First-principles data

formula, space group, case, theory, result, experiment
ordered Sn0.25Ge0.25Si0.5O2, C2, +2% biaxial strain in the (010) plane, revPBE, calculated band gap Eg 3.6 eV, -
gallium aluminum arsenide Ga5AlAs6, P3m1, +1.2% biaxial strain in the (0001) plane, GFN1-xTB (tight binding), mean atomic volume 24 Å³/atom, -
alpha-gallium sesquioxide, -, -2.4% biaxial strain in the (0001) plane, vdW-DF, calculated band gap Eg 3.3 eV, "unstrained Ga2O3 (α, corundum, R-3c): band gap 5.1 eV"
Zr2Hf3O4N, R3m, -, PBE, density of states N(E) averaged over approximately EF ± 0.2 eV 0.426 states/eV per atom, -